DFT results

formula & space group & case & functional & remark & result \\
\hline
C-type yttrium sesquioxide & - & F_O–Vac_O center, at the energy minimum of the migration path & r2SCAN & a rival form or path lies close; not checked against measurements & minimum principal component of the elastic dipole tensor, charge state +1, Fermi level at the valence band maximum (positive for expansion) 1.3 eV; middle eigenvalue of the elastic dipole tensor, charge state +1, EF at the valence band maximum (positive for lattice expansion) 3.1 eV; maximum eigenvalue of the elastic dipole tensor Pij for q = +1 and EF = E_VBM (positive = expansive) 3.1 eV \\
indium gallium zinc oxide (InGaZnO4) & P2/m & Fe_i center, ordered cations, minimum-energy point on the diffusion path & r2SCAN & a rival form or path lies close; the supercell may bias an open shell's anisotropy; not checked against measurements & minimum principal component of the elastic dipole tensor, charge state +2, Fermi level at the valence band maximum (positive for expansion) 11.9 eV; middle eigenvalue of the elastic dipole tensor, charge state +2, EF at the valence band maximum (positive for lattice expansion) 15.7 eV; maximum eigenvalue of the elastic dipole tensor Pij for q = +2 and EF = E_VBM (positive = expansive) 34.8 eV \\
bixbyite diindium trioxide & - & Au_In center, charge-state-specific ground-state geometry & HSE06 & not checked against measurements & minimum principal component of the elastic dipole tensor, charge state +2, Fermi level at the valence band maximum (positive for expansion) -3.6 eV; middle eigenvalue of the elastic dipole tensor, charge state +2, EF at the valence band maximum (positive for lattice expansion) -3.6 eV; maximum eigenvalue of the elastic dipole tensor Pij for q = +2 and EF = E_VBM (positive = expansive) 0.0 eV \\
rutile tin(IV) oxide & - & Ti_Sn center, charge-state-specific ground-state geometry & HSE06 & not checked against measurements & P_min (q = 0), lowest principal value of the elastic dipole tensor Pij (P > 0 for expansion) -9.4 eV; middle principal value of the elastic dipole tensor Pij at q = 0 (positive = expands the crystal) -6.4 eV; largest eigenvalue of the defect force-dipole tensor at charge 0 (positive when the defect expands the lattice) -5.6 eV \\
zinc-blende boron nitride & - & C_N center, charge-state-specific ground-state geometry & DD-r²SCAN & not checked against measurements & minimum principal component of the elastic dipole tensor, charge state +1, Fermi level at the valence band maximum (positive for expansion) 8.4 eV; middle eigenvalue of the elastic dipole tensor, charge state +1, EF at the valence band maximum (positive for lattice expansion) 8.4 eV; maximum eigenvalue of the elastic dipole tensor Pij for q = +1 and EF = E_VBM (positive = expansive) 9.3 eV \\
α-aluminum(III) oxide & R-3c & C_O center, charge-state-specific ground-state geometry & r2SCAN & not checked against measurements & minimum principal component of the elastic dipole tensor, charge state -2, Fermi level at the valence band maximum (positive for expansion) 7.9 eV; middle eigenvalue of the elastic dipole tensor, charge state -2, EF at the valence band maximum (positive for lattice expansion) 22.6 eV; maximum eigenvalue of the elastic dipole tensor Pij for q = -2 and EF = E_VBM (positive = expansive) 28.3 eV \\
zinc-blende InP & F-43m & Al on In's site next to a vacancy of In, in the lowest form on its migration path & r2SCAN & this method missed its lab check & minimum principal component of the elastic dipole tensor, charge state -3, Fermi level at the valence band maximum (positive for expansion) -13.9 eV; middle eigenvalue of the elastic dipole tensor, charge state -3, EF at the valence band maximum (positive for lattice expansion) -13.4 eV; maximum eigenvalue of the elastic dipole tensor Pij for q = -3 and EF = E_VBM (positive = expansive) -12.3 eV \\
beta-trisilicon tetranitride & P63/m & Si_N–O_i center, charge-state-specific ground-state geometry & r2SCAN & not checked against measurements & minimum principal component of the elastic dipole tensor, charge state -1, Fermi level at the valence band maximum (positive for expansion) 20.7 eV; middle eigenvalue of the elastic dipole tensor, charge state -1, EF at the valence band maximum (positive for lattice expansion) 23.7 eV; maximum eigenvalue of the elastic dipole tensor Pij for q = -1 and EF = E_VBM (positive = expansive) 34.7 eV \\